a-Si3N4 with 4.3 NH2/nm² and 4.3 NH/nm², reaction [C4H10N]H* + HfCp(NMe2)3 → [C4H10N]Hf(C5H5)(NMe2)2* + HNMe2 (HfCp(NMe2)3 = (cyclopentadienyl)tris(dimethylamido)hafnium) at a full inhibitor layer of butylamine (bound by BuNH2 → C4H11N*; 1.7 per nm²), less one molecule per cell,, 1.16 nm² supercell, gas pressure 10 Pa by transition-state theory on rev-vdW-DF2//r2SCAN+rVV10 (remark: not checked against measurements; its edge-sharing tetrahedra may be unusually reactive; one patch of a glass that a learned potential made; the slab has a lower form; with estimated vibrations) → log10 of the net rate per site in s⁻¹ at 150 °C, ignoring competing reactions 0.3, log10 of the net rate per site in s⁻¹ at 250 °C, ignoring competing reactions -0.6, log10 of the net rate per site in s⁻¹ at 350 °C, ignoring competing reactions -1.2
a-HfO2 slab with 6.7 surface OH per nm², reaction Hf(NEtMe)4 → HfC12H32N4(H)* (in which the surface's O-H bond parts, with what it took from the surface in brackets; Hf(NEtMe)4 = tetrakis(ethylmethylamido)hafnium) at a full inhibitor layer of trimethoxy(propyl)silane (bound by Si(nPr)(OMe)3 + H* → SiC5H13O2* + CH4O; 2.5 per nm²), 1.19 nm² supercell, gas pressure 10 Pa by transition-state theory on rev-vdW-DF2//r2SCAN+rVV10 (remark: not checked against measurements; an unconfirmed saddle; one patch of a glass that a learned potential made; other bonds change too; the product can fall back, so it assumes a further step that takes 1 s; with estimated vibrations) → log10 of the net rate per site in s⁻¹ at 150 °C, ignoring competing reactions -26.0, log10 of the net rate per site in s⁻¹ at 250 °C, ignoring competing reactions -24.6, log10 of the net rate per site in s⁻¹ at 350 °C, ignoring competing reactions -23.9
clean (0001) surface of ruthenium, reaction HfCp(NMe2)3 → C11H22HfN3* + H* (by C-H scission; HfCp(NMe2)3 = (cyclopentadienyl)tris(dimethylamido)hafnium) at a full inhibitor layer of acetic acid (bound by AcOH → C2H3O2* + ½ H2; 7.6 per nm²), 1.57 nm² supercell, gas pressure 10 Pa by transition-state theory on rev-vdW-DF2//r2SCAN+rVV10 (remark: not checked against measurements; from a constrained structure, not a true saddle; the final products' energy is unknown; the inhibitors move aside, over an unknown barrier; with estimated vibrations) → log10 of the net rate per site in s⁻¹ at 150 °C, ignoring competing reactions -55.9, log10 of the net rate per site in s⁻¹ at 250 °C, ignoring competing reactions -46.5, log10 of the net rate per site in s⁻¹ at 350 °C, ignoring competing reactions -40.2
a-SiO2 slab with 4.1 surface OH per nm², reaction O-[C2H6ClSi]* + MoO2Cl2 → O-MoOCl2(O[C2H6ClSi])* at a full inhibitor layer of dichlorodimethylsilane (bound by SiMe2Cl2 + H* → SiC2H6Cl* + HCl; 2.8 per nm²), less one molecule per cell,, 1.45 nm² supercell, gas pressure 10 Pa by transition-state theory on ωB97M-V//r2SCAN+rVV10 (remark: not checked against measurements; an unconfirmed saddle; one patch of a glass that a learned potential made; the product can fall back, so it assumes a further step that takes 1 s; the slab has a lower form; with estimated vibrations) → log10 of the net rate per site in s⁻¹ at 250 °C, ignoring competing reactions -13.3, log10 of the net rate per site in s⁻¹ at 400 °C, ignoring competing reactions -10.9, log10 of the net rate per site in s⁻¹ at 550 °C, ignoring competing reactions -11.3
clean (110) surface of molybdenum, reaction MoO2(acac)2 → C10H13MoO6* + H* (by C-H scission; MoO2(acac)2 = bis(acetylacetonato)dioxomolybdenum) at a full inhibitor layer of butanethiol (bound by BuSH → C4H9S* + ½ H2; 5.9 per nm²), less one molecule per cell,, 1.54 nm² supercell, gas pressure 10 Pa by transition-state theory on optB88-vdW//r2SCAN+rVV10 (remark: not checked against measurements; a product has no bond to the surface, and might desorb; an unconfirmed saddle; assumes that the H is carried off; with estimated vibrations) → log10 of the net rate per site in s⁻¹ at 150 °C, ignoring competing reactions -11.0, log10 of the net rate per site in s⁻¹ at 250 °C, ignoring competing reactions -9.9, log10 of the net rate per site in s⁻¹ at 350 °C, ignoring competing reactions -9.2
clean (111) surface of copper, reaction HfCp(NMe2)3 → Hf(C5H5)(NMe2)2* + NMe2* (HfCp(NMe2)3 = (cyclopentadienyl)tris(dimethylamido)hafnium) at a full inhibitor layer of benzenethiol (bound by PhSH → C6H5S* + ½ H2; 5.4 per nm²), less one molecule per cell,, 1.48 nm² supercell, gas pressure 10 Pa by transition-state theory on r2SCAN+rVV10 (remark: not checked against measurements; a surface atom is drawn up, over an unknown barrier; from a constrained structure, not a true saddle; the final products' energy is unknown; the inhibitors move aside, over an unknown barrier; with estimated vibrations) → log10 of the net rate per site in s⁻¹ at 150 °C, ignoring competing reactions -44.8, log10 of the net rate per site in s⁻¹ at 250 °C, ignoring competing reactions -37.3, log10 of the net rate per site in s⁻¹ at 350 °C, ignoring competing reactions -32.2
clean (111) surface of platinum, reaction Ru(tmm)(CO)3 → Ru(tmm)(CO)2* + CO* (Ru(tmm)(CO)3 = tricarbonyl(trimethylenemethane)ruthenium) at a full inhibitor layer of bis(dimethylamino)dimethylsilane (bound by SiMe2(NMe2)2 → SiC6H17N2* + ½ H2; 1.2 per nm²), 1.67 nm² supercell, gas pressure 10 Pa by transition-state theory on rev-vdW-DF2//r2SCAN+rVV10 (remark: not checked against measurements; with estimated vibrations) → log10 of the net rate per site in s⁻¹ at 150 °C, ignoring competing reactions 4.2, log10 of the net rate per site in s⁻¹ at 250 °C, ignoring competing reactions 4.2, log10 of the net rate per site in s⁻¹ at 350 °C, ignoring competing reactions 4.1
hydroxylated monoclinic ZrO2(-111) with 4.5 bridging OH nm⁻², reaction AcOH → OAc* + H* (by O-H scission; AcOH = acetic acid), 1.33 nm² supercell, gas pressure 10 Pa by transition-state theory on rev-vdW-DF2//r2SCAN+rVV10 (remark: this method missed its lab check on sticking probabilities; includes a rearrangement of the surface; no saddle was found; the product can fall back, so it assumes a further step that takes 1 s; with estimated vibrations) → log10 of the net rate per site in s⁻¹ at 150 °C, ignoring competing reactions 1.1, log10 of the net rate per site in s⁻¹ at 250 °C, ignoring competing reactions -1.5, log10 of the net rate per site in s⁻¹ at 350 °C, ignoring competing reactions -3.3, log10 of the net rate per site in s⁻¹ at 450 °C, ignoring competing reactions -4.5
clean (110) surface of tungsten, reaction [C4H4S]* + Mo(CO)6 → [C4H4S]Mo(CO)5* + CO at a full inhibitor layer of thiophene (bound by thiophene → C4H4S*; 2.7 per nm²), 1.48 nm² supercell, gas pressure 10 Pa by transition-state theory on rev-vdW-DF2//r2SCAN+rVV10 (remark: not checked against measurements; from a constrained structure, not a true saddle; other bonds change too; the top may be a constrained point on the way into the layer; with estimated vibrations) → log10 of the net rate per site in s⁻¹ at 150 °C, ignoring competing reactions -5.8, log10 of the net rate per site in s⁻¹ at 250 °C, ignoring competing reactions -5.1, log10 of the net rate per site in s⁻¹ at 350 °C, ignoring competing reactions -4.6
a-Al2O3 slab with 7.2 surface OH per nm², reaction Ru(tmm)(CO)3 → Ru(tmm)(CO)2* + CO (Ru(tmm)(CO)3 = tricarbonyl(trimethylenemethane)ruthenium) at a full inhibitor layer of (dimethylamino)trimethylsilane (bound by SiMe3(NMe2) + H* → SiC3H9* + C2H7N; 2.7 per nm²), 1.11 nm² supercell, gas pressure 10 Pa by transition-state theory on optB88-vdW//r2SCAN+rVV10 (remark: not checked against measurements; a higher saddle may lie on the way; from a constrained structure, not a true saddle; one patch of a glass that a learned potential made; the slab has a lower form; with estimated vibrations) → log10 of the net rate per site in s⁻¹ at 150 °C, ignoring competing reactions -29.9, log10 of the net rate per site in s⁻¹ at 250 °C, ignoring competing reactions -24.3, log10 of the net rate per site in s⁻¹ at 350 °C, ignoring competing reactions -20.4
a-MoO3 surface (4.1 OH nm⁻²) representing the native oxide of molybdenum, reaction O-H* + MoO2Cl2 → O-MoO2Cl* + HCl at a full inhibitor layer of (dimethylamino)trimethylsilane (bound by SiMe3(NMe2) + H* → SiC3H9* + C2H7N; 2.7 per nm²), less one molecule per cell,, 1.46 nm² supercell, gas pressure 10 Pa by transition-state theory on optB88-vdW//r2SCAN+rVV10 (remark: not checked against measurements; a structure isn't fully relaxed; from a constrained structure, not a true saddle; one patch of a glass that a learned potential made; with estimated vibrations) → log10 of the net rate per site in s⁻¹ at 250 °C, ignoring competing reactions 1.6, log10 of the net rate per site in s⁻¹ at 400 °C, ignoring competing reactions 1.1, log10 of the net rate per site in s⁻¹ at 550 °C, ignoring competing reactions 0.7
clean TiN(100), reaction thiophene → C4H3S* + H* (by C-H scission, with the H going to the surface's N), 1.16 nm² supercell, gas pressure 10 Pa by transition-state theory on rev-vdW-DF2//r2SCAN+rVV10 (remark: this method missed its lab check on sticking probabilities; its electronic state is in doubt; the product can fall back, so it assumes a further step that takes 1 s; with estimated vibrations) → log10 of the net rate per site in s⁻¹ at 150 °C, ignoring competing reactions -16.9, log10 of the net rate per site in s⁻¹ at 250 °C, ignoring competing reactions -16.2, log10 of the net rate per site in s⁻¹ at 350 °C, ignoring competing reactions -15.7, log10 of the net rate per site in s⁻¹ at 450 °C, ignoring competing reactions -15.3
(110)-oriented silicon terminated with one hydrogen per topmost surface atom, reaction SnCl4 → SnCl3* + Cl* (opening one of the surface's Si-Si bonds), 1.25 nm² supercell, gas pressure 10 Pa by transition-state theory on HSE06-D3(BJ)//r2SCAN+rVV10 (remark: r2SCAN+rVV10 missed its lab check on sticking probabilities; a lower path may exist; the product can fall back, so it assumes a further step that takes 1 s; with estimated vibrations) → log10 of the net rate per site in s⁻¹ at 150 °C, ignoring competing reactions -21.4, log10 of the net rate per site in s⁻¹ at 250 °C, ignoring competing reactions -17.3, log10 of the net rate per site in s⁻¹ at 350 °C, ignoring competing reactions -14.9, log10 of the net rate per site in s⁻¹ at 450 °C, ignoring competing reactions -14.4
amorphous WO3, OH coverage 4.1 nm⁻² (native WOx model), reaction RuCpEt(CO)2 → Ru(C5H5)Et(CO)* + CO (RuCpEt(CO)2 = dicarbonyl(cyclopentadienyl)(ethyl)ruthenium), 1.46 nm² supercell, gas pressure 10 Pa by transition-state theory on optB88-vdW//r2SCAN+rVV10 (remark: r2SCAN+rVV10 missed its lab check on sticking probabilities; may be too low, as electrons probably enter the slab's coarsely sampled conduction band; one patch of a glass that a learned potential made; with estimated vibrations) → log10 of the net rate per site in s⁻¹ at 150 °C, ignoring competing reactions -12.9, log10 of the net rate per site in s⁻¹ at 250 °C, ignoring competing reactions -10.6, log10 of the net rate per site in s⁻¹ at 350 °C, ignoring competing reactions -9.1, log10 of the net rate per site in s⁻¹ at 450 °C, ignoring competing reactions -7.9
Cu2O(100) with 5.6 bridging OH per nm² (a model of copper's native oxide), reaction O-[C3H9Si]* + MoCl5 → O-MoCl4* + [C3H9Si]Cl at a full inhibitor layer of (dimethylamino)trimethylsilane (bound by SiMe3(NMe2) + H* → SiC3H9* + C2H7N; 2.8 per nm²), 1.43 nm² cell, gas at 10 Pa by transition-state theory on r2SCAN+rVV10 (remark: not checked against measurements; an unconfirmed saddle; its electronic state is in doubt; the adsorbed precursor is ionized, so this holds only at about one per cell; with estimated vibrations) → log10 of the net rate per site in s⁻¹ at 250 °C, ignoring competing reactions -12.4, log10 of the net rate per site in s⁻¹ at 400 °C, ignoring competing reactions -9.6, log10 of the net rate per site in s⁻¹ at 550 °C, ignoring competing reactions -7.7
disordered RuO2 layer on Ru(0001), with 3.8 OH per nm² (a model of ruthenium's native oxide), reaction O-[C3H9Si]* + Ru(EtCp)2 → O-Ru(EtCp)* + [C3H9Si]EtCp (Ru(EtCp)2 = bis(ethylcyclopentadienyl)ruthenium) at a full inhibitor layer of (dimethylamino)trimethylsilane (bound by SiMe3(NMe2) + H* → SiC3H9* + C2H7N; 2.5 per nm²), 1.57 nm² supercell, gas pressure 10 Pa by transition-state theory on r2SCAN+rVV10 (remark: not checked against measurements; from a constrained structure, not a true saddle; one patch of a glass that a learned potential made; the final products' energy is unknown; with estimated vibrations) → log10 of the net rate per site in s⁻¹ at 150 °C, ignoring competing reactions -45.9, log10 of the net rate per site in s⁻¹ at 250 °C, ignoring competing reactions -37.5, log10 of the net rate per site in s⁻¹ at 350 °C, ignoring competing reactions -31.7